First-principles data

- La2Ag3Ga (Pmm2): r2SCAN meta-GGA occupation n_5d per La atom 2.2, band center ε_5d − E_F of occupied La states -2.11 eV, occupation n_4f per La atom 0.2, band center ε_4f − E_F of occupied La states -1.59 eV, occupation n_4d per Ag atom 9.7, band center ε_4d − E_F of occupied Ag states -5.12 eV
- MgHfCoNi (F-43m): r2SCAN meta-GGA occupation n_5d per Hf atom 3.5, band center ε_5d − E_F of occupied Hf states -2.38 eV, occupation n_3d per Co atom 7.9, band center ε_3d − E_F of occupied Co states -2.08 eV, occupation n_3d per Ni atom 8.9, band center ε_3d − E_F of occupied Ni states -2.20 eV
- Tl3Sr2PaS6 (C2/m): r²SCAN+rVV10 occupation n_6s per Tl atom 1.9, occupied Tl 6s band center relative to the valence band maximum -3.92 eV, occupation n_6p per Tl atom 0.9, occupation n_6d per Pa atom 2.8, occupation n_5f per Pa atom 1.7, occupied Pa 5f band center relative to the valence band maximum -1.21 eV
- Sc4CPSe2 (P2/m): r2SCAN meta-GGA occupation n_4p per Se atom 4.8, band center ε_4p − E_F of occupied Se states -4.27 eV